Computed values

* Si: the Si(001) surface with 1 C, 1 Ge and 1 H added, structure 75d8ea: r2SCAN E − E_start -4.09 eV
* GaN: GaN with 1 O and 3 H added, and 1 Ga and 1 N removed, in charge state +1, structure b4812b: PBEsol E − E_start -2.31 eV
* Ru: the Ru(0001) surface with 2 O and 1 H added, structure d7c77b: PBEsol E − E_start -0.98 eV
* HfO2: the (−111) surface of monoclinic HfO2 with 1 Cl, 1 O and 3 H added, structure 79bf36: PBEsol E − E_start -5.23 eV
* InP: InP with 3 P removed, in charge state +1, structure 7316fd: PBEsol E − E_start -0.26 eV
* C: diamond with 1 C and 3 H added, in charge state +1, structure d39f00: r2SCAN E − E_start -1.33 eV
* MgO: MgO with 1 C, 1 O and 3 H added, and 1 Mg removed, in charge state +1, structure fbb2d2: PBEsol E − E_start 0.55 eV
* SiC: 4H-SiC with 2 C added, structure afda67: PBEsol E − E_start 2.96 eV
* Cu: the Cu(111) surface with 2 C and 2 O added, and 1 Cu removed, structure 09bccd: PBEsol E − E_start -2.23 eV
* Al2O3: the α-Al2O3(0001) surface with 1 C, 1 F, 1 O and 1 H added, structure 9876bd: PBEsol E − E_start 0.58 eV
* MoS2: monolayer MoS2 with 1 H added and 3 Mo removed, structure ede6c4: PBEsol E − E_start -2.46 eV
* In2O3: In2O3 with 2 Ga, 1 O and 1 Si added, and 3 In removed, in charge state −1, structure f582bc: r2SCAN E − E_start -0.55 eV
* ZrO2: monoclinic ZrO2 with 1 Nb added, and 2 O and 1 Zr removed, in charge state +2, structure 6c306d: r2SCAN E − E_start -0.53 eV
* SiO2: α-quartz with 1 F, 2 Ge and 2 O added, and 2 Si removed, in charge state −1, structure 584487: PBEsol E − E_start -1.39 eV
* (001)-oriented TiN surface (atoms added: 3 Al, atoms removed: 1 N, structure ID 416516): PBEsol E − E_start 2.02 eV
* GaAs: GaAs with 1 B and 2 H added, and 1 Ga removed, in charge state −2, structure 2fd224: PBEsol E − E_start -0.76 eV